Simulation summary

r2SCAN+rVV10 run on GaSbP (P fraction 0.111) in F-43m, random alloy finished: mean separation between nearest-neighbor gallium and antimony atoms = 2.64 Å, mean separation between nearest-neighbor gallium and phosphorus atoms = 2.42 Å
DFT-r2SCAN run on Mo0.25Sn0.75Ni3 in Pmmn, random alloy finished: mean separation between nearest-neighbor molybdenum and nickel atoms = 2.55 Å, mean separation between nearest-neighbor tin and nickel atoms = 2.62 Å
DFT-r2SCAN run on Ga0.75V0.25N in P6_3mc, random alloy finished: mean separation between nearest-neighbor gallium and nitrogen atoms = 1.95 Å, mean separation between nearest-neighbor vanadium and nitrogen atoms = 1.98 Å
r2SCAN+rVV10 run on AlSbAs (As fraction 0.109) in F-43m, random alloy finished: mean separation between nearest-neighbor aluminum and antimony atoms = 2.66 Å, mean separation between nearest-neighbor aluminum and arsenic atoms = 2.50 Å
DFT-r2SCAN run on Ca0.5Sr3.5IrO6 in R-3c, random alloy finished: mean separation between nearest-neighbor calcium and oxygen atoms = 2.49 Å, mean separation between nearest-neighbor strontium and oxygen atoms = 2.61 Å
DFT-r2SCAN run on Al0.25Sc0.75F3 in R-3c, random alloy finished: mean separation between nearest-neighbor aluminum and fluorine atoms = 1.82 Å, mean separation between nearest-neighbor scandium and fluorine atoms = 2.01 Å
r2SCAN+U run on Fe0.25Ga1.75O3 in R-3c, random alloy finished: mean separation between nearest-neighbor iron and oxygen atoms = 2.03 Å, mean separation between nearest-neighbor gallium and oxygen atoms = 2.00 Å
DFT-r2SCAN run on Hf0.938V0.062O2 in P2_1/c, random alloy finished: mean separation between nearest-neighbor hafnium and oxygen atoms = 2.14 Å, mean separation between nearest-neighbor vanadium and oxygen atoms = 2.08 Å
DFT-r2SCAN run on (Al0.9375Y0.0625)2O3 in R-3c, random alloy finished: mean separation between nearest-neighbor aluminum and oxygen atoms = 1.93 Å, mean separation between nearest-neighbor yttrium and oxygen atoms = 2.21 Å
r2SCAN+rVV10 run on Pb0.75Sn0.25O in P4/nmm, random alloy finished: mean separation between nearest-neighbor lead and oxygen atoms = 2.32 Å, mean separation between nearest-neighbor tin and oxygen atoms = 2.19 Å
DFT-r2SCAN run on BPAs (As fraction 0.754) in F-43m, random alloy finished: mean separation between nearest-neighbor boron and phosphorus atoms = 1.99 Å, mean separation between nearest-neighbor boron and arsenic atoms = 2.06 Å
r2SCAN+rVV10 run on Bi2Te1.867Se1.133 in R-3m, random alloy finished: mean separation between nearest-neighbor bismuth and tellurium atoms = 3.13 Å, mean separation between nearest-neighbor bismuth and selenium atoms = 3.01 Å